First-principles data

BiNbTiZr5 (Amm2, No. 38)
functional: PBEsol
remark: doubtful: the cell and its end members may not have kept one structure
formation energy referenced to the Amm2 phases of Ti6NbBi and Zr6NbBi: 2.133 meV atom⁻¹